{"formula": "InGaZnO4 (amorphous, quench rate = 3 K/ps)", "case": "Zn atom (bonded to 4 O; to 5 O without the defect; 2.20 Å from the defect) at an O vacancy holding two H (charge +2; as one H on metal and a hydroxyl; the missing O was bonded to 2 In and 2 Zn; nearest metals In at 2.1 Å, In at 2.1 Å, Zn at 2.2 Å, Zn at 2.5 Å and Ga at 3.4 Å)", "xc": "r²SCAN", "remark": "not checked against measurements; a learned potential made the glass; without the cell's charged background, about 0.2 eV higher per unit of positive charge; with the core hole its sign may differ", "Zn 1s binding energy shift without final-state effects, relative to the Zn average in the defect-free film [eV]": 0.58, "initial-state Zn 1s core-level binding energy shift relative to the same atom in the defect-free structure [eV]": 1.02}
{"formula": "beta-Si3N4", "sg": "P63/m", "case": "Mg on Si's site next to Si on N's site, on the N site with 3 Si neighbours at a mean 1.73 Å, net spin 1 μB at charge +2 and 0 μB at charge +1, in a metastable form at charge +2", "xc": "HISS", "remark": "such values missed their lab check", "relaxation energy in charge state +2, from the equilibrium geometry of charge state +1 [eV]": 1.21, "Huang–Rhys factor in charge state +2, starting from the geometry of charge state +1": 19, "effective phonon energy at charge +2, +2/+1 configuration coordinate [meV]": 57, "relaxation energy in charge state +1, from the equilibrium geometry of charge state +2 [eV]": 1.33, "Huang–Rhys factor in charge state +1, starting from the geometry of charge state +2": 23, "effective phonon energy at charge +1, +2/+1 configuration coordinate [meV]": 53}
{"formula": "amorphous multicomponent oxide with In, Ga and Zn cations in a mole ratio of 1:3:6", "case": "Ga atom (bonded to 4 O; 3.60 Å from the defect) at an O vacancy with one H 2.3 Å away (charge -1; as H on metal; the missing O was bonded to 1 Ga and 3 Zn; the metals nearest to the vacant site are Ga at 1.5 Å, Zn at 1.7 Å, Zn at 1.7 Å, Zn at 2.6 Å and In at 3.4 Å)", "xc": "r²SCAN", "remark": "not checked against measurements; a learned potential made the glass; metals trap two of the electrons, and in HSE06 such forms are almost never as stable as charge +1; without the cell's charged background, about 0.2 eV higher per unit of positive charge; with the core hole its sign may differ", "Ga 1s binding energy shift without final-state effects, relative to the Ga average in the defect-free film [eV]": -0.06, "initial-state Ga 1s core-level binding energy shift relative to the same atom in the defect-free structure [eV]": -0.09}
{"formula": "SiO2(101) (α-cristobalite, 4.9 single silanols/nm²)", "case": "band of the O-H stretch of OH bonded to Hf (the highest in wavenumber of 3 such; one mode per cell) at the reacting site after the step O-Hf(C5H5)(OH)2* + H2O → O-Hf(OH)3* + CpH (earlier: HfCp(NMe2)3 binds at O-H and loses NMe2 as HNMe2, then H2O replaces the grafted group's NMe2 with OH, releasing HNMe2 (twice)), cell area 1.6 nm²", "xc": "r2SCAN+rVV10", "remark": "the product may have lower forms", "bond length averaged over the stretching bonds [Å]": 0.953, "k∥ (Cartesian, interatomic, along the bond) [eV/Å²]": 53.7}
{"formula": "GaN (P63mc) with B on 6.25% of the Ga sites (2.7×10²¹ cm⁻³)", "case": "periodic array of neutral dopants, at the undoped r2SCAN lattice, no spin-orbit coupling", "xc": "r²SCAN", "remark": "not checked against measurements", "number of mobile carriers per dopant in the bands of the host": 0.00}
{"formula": "an extra Mn atom in amorphous Al2O3", "case": "mean over cells' lowest sites", "xc": "PBEsol on r2SCAN geometries", "remark": "not checked against measurements; a learned potential made the glass; an electronic state is unsure; charge or spin leaves the guest in some cells", "(+/0) level relative to the valence band maximum [eV]": 3.25}
{"formula": "O/Ir(111) with 1.3 O atoms nm⁻² adsorbed on the originally clean surface", "case": "removal of one surface atom as Ir(g), 0.76 nm² surface cell", "xc": "rev-vdW-DF2//r2SCAN+rVV10", "remark": "not checked against measurements; an upper bound", "removal energy of the most easily removed site found, with surface species providing any ligands [eV]": 9.10}
{"formula": "diamond (110) (H-terminated apart from the reacting site)", "case": "reaction BH3(g) → BH2* + H* (dissociative adsorption) at two bonded surface atoms (bare C and bare C), 1.07 nm² surface cell", "xc": "transition-state theory on r2SCAN+rVV10", "remark": "this method missed its lab check on barriers", "log10 k_ads→TS (k in s⁻¹) at 700 °C": 12.1, "log10 k_ads→TS (k in s⁻¹) at 900 °C": 12.2, "log10 k_ads→TS (k in s⁻¹) at 1100 °C": 12.3}